beta-Si3N4, complex of Si on the N site and an Al atom occupying a Si lattice site (Si_N–Al_Si), charge state +2, at the N site with 3 Si neighbors at 1.73 Å by DFT (r2SCAN) -> mean QTAIM charge q(Si) of 2 atoms 4.1 Å from the centre of the defect 3.07 e, mean QTAIM charge q(N) of 2 atoms 4.2 Å from the centre of the defect -2.30 e
the reaction SiCl2N(CH3)2* → SiClN(CH3)2* + Cl* on Ru/Si-terminated CsCl-type RuSi(110) by r²SCAN+rVV10//rev-vdW-DF2 (remark: the same calculation in rev-vdW-DF2 missed its lab check) -> activation energy from the adsorbed reactant 0.59 eV
SiO2 on Si(110) (model 2), Si dangling bond (backed by three Si, a centre of the Pb family) near the interface, 2.2 Å into the Si from interface 2 by TASK (remark: one site in one model; one charge is only metastable; the same calculation in HSE06 failed its lab check) -> trap energy ET − EV for the +1/0 transition, referenced to the Si valence band -0.12 eV
Ru(0001) (clean surface), reaction Hf(OtBu)4 → Hf(OtBu)3* + OtBu* (Hf(OtBu)4 = tetrakis(tert-butoxo)hafnium) at a full inhibitor layer of butylphosphonic acid (bound by BuPO3H2 → PC4H10O3* + ½ H2; 5.7 per nm²), less one molecule per cell,, lateral cell area 1.57 nm², under 10 Pa of gas by transition-state theory on optB88-vdW//r²SCAN+rVV10 (remark: not checked against measurements; a surface atom is drawn up, over an unknown barrier; from a constrained structure, not a true saddle; the reference layer relaxed to a lower form; with estimated vibrations) -> log k (base 10, k in s⁻¹) for the surface reaction from the adsorbed state at 250 °C -62.0
second transition state for cleavage of the Si-N bond in the silicon nitride cluster model Si(NHSiH3)(OH)2-NHSiH3 by aqueous OH⁻, 3 further explicit waters, etchant at 1 mol/L, associative path; at this point: H transfer by ωB97M-V/SMD//B3LYP-D4 -> Wiberg index of the scissile Si–N bond to the leaving group 0.48, intrinsic atomic orbital (IAO) charge on the Si center 1.78 e, IAO charge on the leaving N -1.05 e
a-In–Ga–Zn–O with cation ratio In:Ga:Zn = 1:1:2, In atom (bonded to 5 O; 3.16 Å from the defect) at an O vacancy (charge 0; the missing O was bonded to 2 In and 2 Zn; nearest metals Zn at 1.7 Å, In at 2.0 Å, In at 2.1 Å, Zn at 2.4 Å and In at 3.2 Å) by HSE06 on r²SCAN geometries (remark: such values missed their lab check, which had only other elements; a learned potential made the glass) -> indium-115 quadrupolar coupling C_Q -124 MHz
near-interface V_O, monoclinic HfO2(001) on amorphous SiO2, site with 1 Hf and 1 Si neighbors in amorphous SiO2, 0.6 Å away from interface 1 by hybrid DFT (HSE06) (remark: one site in one model; this method missed its lab check) -> trap energy above the monoclinic HfO2 valence band, +2/0 transition 4.13 eV, (+2/0) charge transition level below the CBM of monoclinic HfO2 1.55 eV, (+2/0) charge transition level above the VBM of amorphous SiO2 4.67 eV, trap level (+2/0) below EC of a-SiO2 2.80 eV, trap energy above the monoclinic HfO2 valence band, 0/-1 transition 5.54 eV, (0/-1) charge transition level below the CBM of monoclinic HfO2 0.14 eV
GaN(10-10)-supported Sb_6 cluster (bare support), most stable structure located, not reacted with the substrate by rev-vdW-DF2 (remark: the same calculation in r2SCAN+rVV10 missed its lab check; a larger cell may hold a lower, longer shape) -> −E_form per atom of the adsorbed cluster, relative to isolated adatoms (positive = stable) 0.94 eV, single-atom removal energy, referenced to an isolated adatom on the surface 0.55 eV, mean adsorption energy per atom relative to free atoms (positive = exothermic) 3.38 eV, reaction energy for dissociation into adsorbed fragments of 4 and 2 atoms 0.11 eV, reaction energy for dissociation into adsorbed fragments of 3 and 3 atoms 1.55 eV
amorphous Ga-Zn oxide (Ga:Zn = 2:1), O atom (neighbours Ga at 1.85 Å (which has 4 O), Ga at 1.87 Å (4 O), Zn at 1.94 Å (4 O); 5.59 Å from the defect) at an O vacancy holding one H (charge 0; as H on metal; the missing O was bonded to 2 Ga and 2 Zn; nearest metals Zn at 1.7 Å, Ga at 2.1 Å, Zn at 2.4 Å, Ga at 2.5 Å and Ga at 3.5 Å) by HSE06 on r²SCAN geometries (remark: not checked against measurements; a learned potential made the glass; this form is never the stable one in HSE06) -> Fermi contact coupling A_iso of ¹⁷O -106 MHz, ¹⁷O HFC tensor principal value of least magnitude -95.0 MHz, intermediate-magnitude principal value of the ¹⁷O hyperfine tensor -95.0 MHz, ¹⁷O hyperfine coupling Azz (largest-magnitude principal value) -128 MHz
As1 Ga1, complex of H in an interstitial position and the As vacancy (H_i–V_As), charge +2, atom: Ga with 1 H at 1.61 Å and 3 As at 2.46 Å, 1.6 Å from the defect by DFT (r2SCAN) -> ground-state q_Bader(Ga) 0.74 e, shift in the QTAIM atomic charge of Ga from its value in the defect-free crystal 0.07 e
interstitial O in a non-crystalline In-Ga-Zn mixed oxide (In:Ga:Zn = 10:1:1 by moles of metal), at a site where it rests at charge 0 as a peroxide ion, with O bonded to In at 2.28 Å, In at 2.28 Å, and O bonded to Ga at 1.92 Å, In at 2.23 Å, In at 2.60 Å, Fermi level at the conduction band minimum, against ½O2 by HISS (remark: a learned potential made the glass; not checked against measurements, and a related check on crystals missed; one site in one model; includes a lasting rearrangement of the glass) -> E^f (q = -2) -1.20 eV
low quartz (SiO2), S atom occupying an O lattice site (S_O), charge +1, spin 1/2, about C1 symmetry, nucleus: O with 2 Si at 1.62 Å, 2.93 Å from the atom with the most spin by r²SCAN on HSE06 geometries -> CQ(¹⁷O) -4.98 MHz, spin-up minus spin-down electron count in the atom's Voronoi cell 0.029 electrons
gas-phase proton-transfer reaction TiCl4 + HI → TiCl3I + HCl by r²SCAN-D4//ωB97X-D3(BJ) (remark: the same calculation in ωB97M-V missed its lab check on activation energies) -> singlet TS enthalpy relative to isolated reactants (T = 298 K) 49.2 kJ mol⁻¹
gaseous Fe(iPr-amd), name: (N,N'-diisopropylacetamidinato)iron by B2GP-PLYP-D3(BJ)//ωB97X-D3(BJ) (remark: not checked against measurements; a ground state's spin is unsure) -> first vertical ionization energy 6.00 eV, IE_ad 5.72 eV, EA (adiabatic) 0.25 eV
amorphous In-Ga-Zn oxide (In:Ga:Zn = 3:1:2), O atom (neighbours Zn at 1.97 Å (which has 4 O), Zn at 2.02 Å (5 O), In at 2.13 Å (3 O), Ga at 2.13 Å (5 O); 3.03 Å from the defect) at an O vacancy (charge +1; the missing O was bonded to 1 In, 2 Ga and 1 Zn; nearest metals In at 1.8 Å, Ga at 2.1 Å, Zn at 2.1 Å, Ga at 2.2 Å and In at 3.8 Å) by LAK on r²SCAN geometries (remark: a learned potential made the glass; it may ionize in a larger cell; this form is never the stable one in HSE06) -> spin-up minus spin-down s-electron count in the atomic PAW sphere 0.005 electrons, p-projected spin density integrated over the atomic PAW sphere 0.055 electrons
Ga2O3 in the amorphous state, O atom (neighbours Ga at 1.84 Å (which has 5 O), Ga at 1.86 Å (4 O), Ga at 1.88 Å (5 O); 2.57 Å from the defect) at interstitial H (charge -1; as H on metal; nearest metals Ga at 1.6 Å, Ga at 2.8 Å, Ga at 2.9 Å, Ga at 3.0 Å and Ga at 3.2 Å) by LAK ΔSCF on r²SCAN geometries (remark: not checked against measurements; a learned potential made the glass; usually not the lowest form at this charge; without the cell's charged background, about 0.2 eV higher per unit of positive charge) -> O 1s core-level binding energy shift relative to the O average in the defect-free film -0.34 eV